Q: What does r2SCAN+U give for Ac2CoFeO6 (space group P4/mmm)?
A: The sizes of spin moments (with spin-orbit coupling, Co) is 0.21 μB and the sizes of spin moments (with spin-orbit coupling, Fe) is 3.89 μB.

Q: What does r²SCAN give for hexagonal Al3La2Ge (space group P-6m2)?
A: The electrons per atom (filled shells, La 5d) is 2.2, the band centre from the Fermi level (filled shells, La 5d) is -1.64 eV, the electrons per atom (filled shells, La 4f) is 0.1, the band centre from the Fermi level (filled shells, La 4f) is -1.51 eV, the electrons per atom (filled shells, Al 3p) is 2.2 and the band centre from the Fermi level (filled shells, Al 3p) is -2.26 eV.

Q: What does r²SCAN give for orthorhombic MgCuO2 (space group Cmme)?
A: The shear modulus is 89.5 GPa, the Young's modulus is 227 GPa, the Poisson ratio is 0.27, the density is 5.28 g/cm³, the hydrostatic bulk modulus is 157 GPa and the universal anisotropy index is 0.27.

Q: What does r²SCAN give for triclinic NaLaSe2O8 (space group P-1)?
A: The mean Bader basin volume (Na) is 9.6 Å³, the mean Bader basin volume (La) is 17.8 Å³, the mean Bader basin volume (Se) is 8.2 Å³ and the mean Bader basin volume (O) is 16.4 Å³.

Q: What does HSE06 give for monoclinic C7H4N4S (space group P2_1/c)?
A: The calculated band gap is 3.65 eV.

Task: estimate the r2SCAN + SOC result for orthorhombic ZnAgF3 (space group Cmcm).
Answer: valence spin splitting 0.00 meV, valence spin splitting coefficient α 0.00 eV Å, conduction spin splitting 0.00 meV and conduction spin splitting coefficient α 0.00 eV Å

Task: estimate the r²SCAN result for the 99Ru Mössbauer resonance in orthorhombic Zn6IrRu (space group Pmm2).
Answer: isomer shift against Ru metal (Ru) -0.55 mm/s, quadrupole coupling (Ru) -0.15 mm/s, field gradient Vzz (Ru) -1.97 ×10²¹ V/m² and field gradient's asymmetry (Ru) 0.56

Q: What does HSE06 give for rhombohedral NaAgC2O6 (space group R-3)?
A: The calculated band gap is 1.34 eV.